DFT results

cubic strontium fluoride in Fm$\bar{3}$m, (110) face, 10.2 Å thick layer
functional: DFT-PBE
remark: doubtful: it includes the strain energy of another functional's geometry
surface energy: 0.53 J/m²
experiment: SrF2 (fluorite, Fm-3m): surface energy = 0.356 J/m² (controlled cleavage)

TaNbN$_2$ in Imm2, (100) face, 5.9 Å thick layer
functional: PET-OMAD-S (machine-learned potential)
surface energy: 2.91 J/m²

orthorhombic PtSi in Pnma, (100) surface, 5.6 Å film
functional: MACE-MPA-0 (machine-learned potential)
surface energy: 1.42 J/m²

titania (TiO$_2$) in P6$_2$22, (10$\bar{1}$1) face, 3.9 Å thick layer
functional: DFT-PBE
remark: doubtful: it includes the strain energy of another functional's geometry
surface energy: 0.51 J/m²
experiment: TiO2 (rutile, P42/mnm): mean surface energy = 2.2 J/m² (surface enthalpy)

Co2HfSi2 in I4/mmm, (100) surface, 7.5 Å film
functional: WC
remark: doubtful: it includes the strain energy of another functional's geometry
surface energy: 2.96 J/m²

L12 hafnium trialuminide, (111) face, 16.4 Å thick layer
functional: PET-OMAD-S (machine-learned potential)
surface energy: 1.21 J/m²

CsKO in F$\bar{4}$3m, (110) face, 9.3 Å thick layer
functional: MACE-MPA-0 (machine-learned potential)
surface energy: 0.09 J/m²

Ni$_2$GeSi in P2$_1$/m, (010) face, 10.1 Å thick layer
functional: DFT (LDA)
remark: doubtful: it includes the strain energy of another functional's geometry
surface energy: 2.16 J/m²

NaSn2 in Fmmm, (100) surface, 4.7 Å film
functional: DFT-PBEsol
surface energy: 0.33 J/m²

In$_2$GaAl$_2$As$_5$ in Cm, (010) face, 6.2 Å thick layer
functional: PW91
remark: doubtful: it includes the strain energy of another functional's geometry
surface energy: 0.62 J/m²

Mn2SbBi in P-6m2, (11-20) surface, 8.4 Å film
functional: DFT-PBE
surface energy: 0.79 J/m²

TiNb$_2$N$_3$ in Cmcm, (010) face, 15.3 Å thick layer
functional: vdW-DF-C09
remark: doubtful: it includes the strain energy of another functional's geometry
surface energy: 2.79 J/m²

zinc-blende gallium antimonide, (110) face, 4.3 Å thick layer
functional: DFT (LDA)
remark: doubtful: it includes the strain energy of another functional's geometry
surface energy: 0.57 J/m²

Hf2Au in I4/mmm, (001) surface, 11.6 Å film
functional: DFT-r2SCAN
remark: doubtful: it includes the strain energy of another functional's geometry
surface energy: 3.02 J/m²

ScCuSi in P$\bar{6}$2m, (10$\bar{1}$0) face, 21.9 Å thick layer
functional: DFT-r2SCAN
remark: doubtful: it includes the strain energy of another functional's geometry
surface energy: 1.93 J/m²

YOCl in P4/nmm, (101) surface, 6.6 Å film
functional: MACE-MPA-0 (machine-learned potential)
surface energy: 0.68 J/m²